Simulation summary

| compound | system | method | remark | result |
|---|---|---|---|---|
| a 2-atom Mo cluster on bare CoSi2(111), ending in a Si-Co-Si trilayer | lowest form found, unreacted with the surface | RPBE | the same calculation in r2SCAN+rVV10 missed its lab check; the flat form isn't level | binding energy per atom against isolated adatoms (positive if bound) -0.86 eV; energy to detach one atom as an isolated adatom -1.73 eV; energy per atom relative to the bulk metal 1.03 eV; binding energy per atom against free atoms (positive if bound) 4.63 eV |
| a 5-atom Ti cluster on α-cristobalite SiO2(101) with 4.9 single silanols per nm² | lowest form found, unreacted with the surface | DFT (PBEsol) | the same calculation in r2SCAN+rVV10 missed its lab check; may include a change of the surface itself; rests on an intact structure that is metastable against reacting with the surface; a cluster reacted with the surface in this method; the flat form isn't level | binding energy per atom against isolated adatoms (positive if bound) 2.41 eV; energy to detach one atom as an isolated adatom 3.50 eV; energy per atom relative to the bulk metal 2.07 eV; binding energy per atom against free atoms (positive if bound) 3.76 eV; energy to split into adsorbed clusters of 3 and 2 atoms 2.85 eV |
| Ir_5/ML-MoS<sub>2</sub> (ML = monolayer) | lowest-energy isomer identified, without surface reaction | rev-vdW-DF2 | the same calculation in r2SCAN+rVV10 missed its lab check; the program warned about an electronic state | binding energy per atom against isolated adatoms (positive if bound) 1.52 eV; energy to detach one atom as an isolated adatom 2.49 eV; energy per atom relative to the bulk metal 2.74 eV; binding energy per atom against free atoms (positive if bound) 4.96 eV |
| a 6-atom Sb cluster on bare TiN(111), ending in Ti | lowest form found, unreacted with the surface | RPBE | the same calculation in r2SCAN+rVV10 missed its lab check; a larger cell may hold a lower, longer shape; the program warned about an electronic state; the slab's magnetism may be an artefact | binding energy per atom against isolated adatoms (positive if bound) -0.08 eV; energy to detach one atom as an isolated adatom -0.18 eV |
| 4-atom Ru cluster on clean beta-phase Mo<sub>2</sub>N(001) | lowest-energy isomer identified, without surface reaction | r2SCAN+rVV10 | this method missed its lab check; rests on an intact structure that is metastable against reacting with the surface; the slab's magnetism may be an artefact | binding energy per atom against isolated adatoms (positive if bound) 0.29 eV; energy to detach one atom as an isolated adatom 0.71 eV; energy per atom relative to the bulk metal 1.33 eV; binding energy per atom against free atoms (positive if bound) 5.34 eV; energy to split into adsorbed clusters of 2 and 2 atoms 1.46 eV |
| a 3-atom Ag cluster on Si(100)-(2×1), with one H on each dimer atom | lowest form found, unreacted with the surface | DFT (PBEsol) | the same calculation in r2SCAN+rVV10 missed its lab check; the flat form isn't level | binding energy per atom against isolated adatoms (positive if bound) 0.32 eV; energy to detach one atom as an isolated adatom 0.47 eV; energy per atom relative to the bulk metal 1.26 eV; binding energy per atom against free atoms (positive if bound) 1.83 eV |
| Pd3 cluster on Mo(110) | lowest-energy isomer identified, without surface reaction | DFT (PBEsol) | the same calculation in r2SCAN+rVV10 missed its lab check | binding energy per atom against isolated adatoms (positive if bound) 0.12 eV; energy to detach one atom as an isolated adatom 0.21 eV; energy per atom relative to the bulk metal -0.49 eV; binding energy per atom against free atoms (positive if bound) 4.93 eV |
| supported Mg_5 cluster on bare α-Al<sub>2</sub>O<sub>3</sub>(0001) | lowest-energy isomer identified, without surface reaction | DFT (PBEsol) | the same calculation in r2SCAN+rVV10 missed its lab check | binding energy per atom against isolated adatoms (positive if bound) 0.40 eV; energy to detach one atom as an isolated adatom 0.71 eV; energy per atom relative to the bulk metal 0.02 eV; binding energy per atom against free atoms (positive if bound) 1.70 eV; energy to split into adsorbed clusters of 3 and 2 atoms 0.83 eV |
| Ta_4/ML-WSe<sub>2</sub> (ML = monolayer) | lowest-energy isomer identified, without surface reaction | rev-vdW-DF2 | the same calculation in r2SCAN+rVV10 missed its lab check; rests on an intact structure that is metastable against reacting with the surface | binding energy per atom against isolated adatoms (positive if bound) 3.17 eV; energy to detach one atom as an isolated adatom 4.90 eV; energy to split into adsorbed clusters of 2 and 2 atoms 6.34 eV |
| a 3-atom Ag cluster on bare β-Si3N4(0001) | lowest form found, unreacted with the surface | DFT (PBEsol) | the same calculation in r2SCAN+rVV10 missed its lab check; the surface is metastable, as it has a lower form; the flat form isn't level | binding energy per atom against isolated adatoms (positive if bound) 0.16 eV; energy to detach one atom as an isolated adatom 0.19 eV; energy per atom relative to the bulk metal 0.50 eV; binding energy per atom against free atoms (positive if bound) 2.59 eV |
| supported Rh_5 cluster on bare GaN(10-10) | lowest-energy isomer identified, without surface reaction | DFT (PBEsol) | the same calculation in r2SCAN+rVV10 missed its lab check; a larger cell may hold a lower, longer shape | binding energy per atom against isolated adatoms (positive if bound) 1.15 eV; energy to detach one atom as an isolated adatom 1.69 eV; energy per atom relative to the bulk metal 1.77 eV; binding energy per atom against free atoms (positive if bound) 4.91 eV; energy to split into adsorbed clusters of 3 and 2 atoms 1.49 eV |
| Mo_4 on 2D hexagonal BN (monolayer) | lowest-energy isomer identified, without surface reaction | HSE06+D3(BJ)//r2SCAN+rVV10 | the same calculation in r2SCAN+rVV10 missed its lab check | binding energy per atom against isolated adatoms (positive if bound) 1.82 eV; binding energy per atom against free atoms (positive if bound) 2.20 eV; energy to split into adsorbed clusters of 2 and 2 atoms 2.67 eV |
| W_6/ML-WS<sub>2</sub> (ML = monolayer) | lowest-energy isomer identified, without surface reaction | DFT (PBEsol) | the same calculation in r2SCAN+rVV10 missed its lab check | binding energy per atom against isolated adatoms (positive if bound) 4.09 eV; energy per atom relative to the bulk metal 3.18 eV; binding energy per atom against free atoms (positive if bound) 5.96 eV |
| W_3 cluster on the clean distorted cubic TaN(100) surface | lowest-energy isomer identified, without surface reaction | r2SCAN+rVV10 | this method missed its lab check; rests on an intact structure that is metastable against reacting with the surface; the program warned about an electronic state; the slab's magnetism may be an artefact; a soft, vacancy-free slab, unlike the real crystal | binding energy per atom against isolated adatoms (positive if bound) 1.34 eV; energy to detach one atom as an isolated adatom 2.07 eV; energy per atom relative to the bulk metal 2.81 eV; binding energy per atom against free atoms (positive if bound) 5.55 eV |
| Au4 cluster on Ta(110) | lowest-energy isomer identified, without surface reaction | RPBE | the same calculation in r2SCAN+rVV10 missed its lab check | binding energy per atom against isolated adatoms (positive if bound) -0.09 eV; energy to detach one atom as an isolated adatom -0.10 eV; energy per atom relative to the bulk metal -1.13 eV; binding energy per atom against free atoms (positive if bound) 3.59 eV; energy to split into adsorbed clusters of 2 and 2 atoms -0.09 eV |
| supported Mo_3 cluster on bare AlN(10-10) | lowest-energy isomer identified, without surface reaction | DFT (PBEsol) | the same calculation in r2SCAN+rVV10 missed its lab check | binding energy per atom against isolated adatoms (positive if bound) 1.70 eV; energy to detach one atom as an isolated adatom 2.22 eV; energy per atom relative to the bulk metal 2.48 eV; binding energy per atom against free atoms (positive if bound) 4.64 eV |
| Pt_n (n = 6) on O-precovered Ru(0001) (¼ ML O in hcp hollows, 2×2 periodicity) | lowest-energy isomer identified, without surface reaction | r2SCAN+rVV10 | this method missed its lab check; a larger cell may hold a lower, longer shape; rests on an intact structure that is metastable against reacting with the surface; the program warned about an electronic state; the slab's magnetism may be an artefact | binding energy per atom against isolated adatoms (positive if bound) 0.43 eV; energy to detach one atom as an isolated adatom 0.59 eV; energy per atom relative to the bulk metal 0.78 eV; binding energy per atom against free atoms (positive if bound) 5.33 eV; energy to split into adsorbed clusters of 4 and 2 atoms 0.87 eV; energy to split into adsorbed clusters of 3 and 3 atoms 0.65 eV |
| Bi_6 on tetragonal W<sub>2</sub>N (β-Mo<sub>2</sub>N type), clean (001) surface | lowest-energy isomer identified, without surface reaction | DFT (PBEsol) | the same calculation in r2SCAN+rVV10 missed its lab check; a larger cell may hold a lower, longer shape; the surface is metastable, as it has a lower form | binding energy per atom against isolated adatoms (positive if bound) -0.45 eV; energy to detach one atom as an isolated adatom -0.25 eV; binding energy per atom against free atoms (positive if bound) 4.36 eV; energy to split into adsorbed clusters of 3 and 3 atoms 0.70 eV |
| W4 cluster on Cu(111) | lowest-energy isomer identified, without surface reaction | r2SCAN+rVV10 | this method missed its lab check; rests on an intact structure that is metastable against reacting with the surface | binding energy per atom against isolated adatoms (positive if bound) 2.45 eV; energy to detach one atom as an isolated adatom 3.07 eV; energy per atom relative to the bulk metal 2.76 eV; binding energy per atom against free atoms (positive if bound) 5.59 eV; energy to split into adsorbed clusters of 2 and 2 atoms 3.91 eV |
| a 5-atom W cluster on bare ZrN(100) | lowest form found, unreacted with the surface | DFT (PBEsol) | the same calculation in r2SCAN+rVV10 missed its lab check | binding energy per atom against isolated adatoms (positive if bound) 2.10 eV; energy to detach one atom as an isolated adatom 2.64 eV; energy per atom relative to the bulk metal 2.25 eV; binding energy per atom against free atoms (positive if bound) 6.89 eV; energy to split into adsorbed clusters of 3 and 2 atoms 3.94 eV |
| cluster of 5 Rh atoms on a single layer of 1T-SnS<sub>2</sub> | lowest-energy isomer identified, without surface reaction | r2SCAN+rVV10 | this method missed its lab check; a much lower form may have been missed; rests on an intact structure that is metastable against reacting with the surface | binding energy per atom against isolated adatoms (positive if bound) -0.25 eV; energy to detach one atom as an isolated adatom 0.62 eV; energy per atom relative to the bulk metal 1.40 eV; binding energy per atom against free atoms (positive if bound) 4.39 eV; energy to split into adsorbed clusters of 3 and 2 atoms 1.36 eV |
| a 2-atom Zn cluster on bare monoclinic HfO2(-111) | lowest form found, unreacted with the surface | DFT (PBEsol) | the same calculation in r2SCAN+rVV10 missed its lab check | binding energy per atom against isolated adatoms (positive if bound) 0.10 eV; energy to detach one atom as an isolated adatom 0.19 eV; energy per atom relative to the bulk metal 1.11 eV; binding energy per atom against free atoms (positive if bound) 0.47 eV |
| Mo_3/graphene | lowest-energy isomer identified, without surface reaction | rev-vdW-DF2 | the same calculation in r2SCAN+rVV10 missed its lab check | binding energy per atom against isolated adatoms (positive if bound) 2.67 eV; energy to detach one atom as an isolated adatom 3.84 eV; energy per atom relative to the bulk metal 3.70 eV; binding energy per atom against free atoms (positive if bound) 3.06 eV |
| a 3-atom Ta cluster on Ti(0001) | lowest form found, unreacted with the surface | RPBE | the same calculation in r2SCAN+rVV10 missed its lab check; the slab's magnetism may be an artefact | binding energy per atom against isolated adatoms (positive if bound) 0.99 eV; energy to detach one atom as an isolated adatom 2.03 eV; energy per atom relative to the bulk metal 0.96 eV; binding energy per atom against free atoms (positive if bound) 6.51 eV |
| Ru4 cluster on Rh(111) | lowest-energy isomer identified, without surface reaction | r2SCAN+rVV10 | this method missed its lab check; the slab's magnetism may be an artefact | binding energy per atom against isolated adatoms (positive if bound) 0.70 eV; energy to detach one atom as an isolated adatom 1.25 eV; energy per atom relative to the bulk metal 1.38 eV; binding energy per atom against free atoms (positive if bound) 5.29 eV; energy to split into adsorbed clusters of 2 and 2 atoms 1.74 eV |
| supported W_2 cluster on bare GaAs(110) | lowest-energy structure found, surface reactions included | rev-vdW-DF2 | the same calculation in r2SCAN+rVV10 missed its lab check; it reacts with the surface, and a lower structure may well be missing | binding energy per atom against isolated adatoms (positive if bound) 1.52 eV; energy per atom relative to the bulk metal 2.56 eV; binding energy per atom against free atoms (positive if bound) 6.17 eV |
| a 6-atom Pd cluster on W(110) | lowest form found, unreacted with the surface | RPBE | the same calculation in r2SCAN+rVV10 missed its lab check | binding energy per atom against isolated adatoms (positive if bound) 0.05 eV; energy to detach one atom as an isolated adatom 0.06 eV; binding energy per atom against free atoms (positive if bound) 4.02 eV; energy to split into adsorbed clusters of 4 and 2 atoms 0.12 eV; energy to split into adsorbed clusters of 3 and 3 atoms 0.13 eV |
| Ni3 cluster on Al(111) | lowest-energy isomer identified, without surface reaction | r2SCAN+rVV10 | this method missed its lab check; rests on an intact structure that is metastable against reacting with the surface | binding energy per atom against isolated adatoms (positive if bound) 0.41 eV; energy to detach one atom as an isolated adatom 0.76 eV; energy per atom relative to the bulk metal 0.58 eV; binding energy per atom against free atoms (positive if bound) 4.27 eV |
| a 3-atom Ti cluster on bare NiSi(010), in the setting Pnma, whose b is the shortest axis | lowest form found, including any reaction with the surface | RPBE | the same calculation in r2SCAN+rVV10 missed its lab check; may include a change of the surface itself; it reacts with the surface, and a lower structure may well be missing; the thin slab distorts; the surface is metastable, as it has a lower form | binding energy per atom against isolated adatoms (positive if bound) 0.24 eV; energy per atom relative to the bulk metal -0.74 eV; binding energy per atom against free atoms (positive if bound) 5.56 eV |
| supported Cu_4 cluster on bare InP(110) | lowest-energy isomer identified, without surface reaction | r2SCAN+rVV10 | this method missed its lab check; an atom lies within the surface; includes the cost of raising sunken adatoms to the surface; rests on an intact structure that is metastable against reacting with the surface | binding energy per atom against isolated adatoms (positive if bound) 0.53 eV |
| supported Co_3 cluster on bare TiC(100) | lowest-energy isomer identified, without surface reaction | RPBE | the same calculation in r2SCAN+rVV10 missed its lab check | binding energy per atom against isolated adatoms (positive if bound) 0.60 eV; energy to detach one atom as an isolated adatom 1.09 eV; energy per atom relative to the bulk metal 1.18 eV; binding energy per atom against free atoms (positive if bound) 3.17 eV |
| a 6-atom Al cluster on Pt(111) | lowest form found, unreacted with the surface | DFT (PBEsol) | the same calculation in r2SCAN+rVV10 missed its lab check; rests on an intact structure that is metastable against reacting with the surface | binding energy per atom against isolated adatoms (positive if bound) -0.14 eV; energy to detach one atom as an isolated adatom -0.26 eV; energy per atom relative to the bulk metal -1.23 eV; binding energy per atom against free atoms (positive if bound) 5.04 eV; energy to split into adsorbed clusters of 3 and 3 atoms -0.44 eV |